Computed values

HSE06 gives Co2HfV in P4/mmm a net magnetization of 0.81 Bohr magnetons per atom.
PBEsol gives PtPbF6 in R-3 a lowest q = 0 optical phonon frequency ν_opt (minus sign if imaginary) of 85.11 cm^-1.